DFT results

crystal; symmetry; method; result
Ni2CuAgSn4; P-3m1; phonons alone in PBEsol, at 300 K; 300 K mean free path of conduction electrons 13.3 nm
PtHfSe2S2; R-3m; r²SCAN+D4; crystallographic density Dx 7.14 g/cm³
Zr₅Sb₃; P6₃/mcm, #193; DFT-r2SCAN; "crystallographic density Dx 7.55 g/cm³; formation energy ΔEcp relative to the most competing phases 21 meV per atom; atomisation energy per atom 5.28 eV/atom; electronic DOS g(EF) 0.69 per eV per atom"
AuK₂Sb; R3m, #160; r²SCAN+rVV10; magnetization M 0.00 μB per atom